Calculated properties

The reaction [C3H3N2]H* + Hf(NMe2)4 → [C3H3N2]Hf(NMe2)3* + HNMe2 (Hf(NMe2)4 = tetrakis(dimethylamido)hafnium) at a full inhibitor layer of imidazole (bound by imidazole + OH* → C3H3N2* + H2O; 3.3 per nm²), less one molecule per cell, on amorphous HfO2 with 6.7 OH per nm² (1.19 nm² cell, gas at 10 Pa) was studied in transition-state theory on optB88-vdW//r2SCAN+rVV10 (remark: not checked against measurements; an unconfirmed saddle; one patch of a glass that a learned potential made; other bonds change too; with estimated vibrations), where its base-10 logarithm of the per-site net rate in s⁻¹ at 150 °C, assuming no competing reactions equals 4.1, its base-10 logarithm of the per-site net rate in s⁻¹ at 250 °C, assuming no competing reactions equals 4.1 and its base-10 logarithm of the per-site net rate in s⁻¹ at 350 °C, assuming no competing reactions equals 4.0.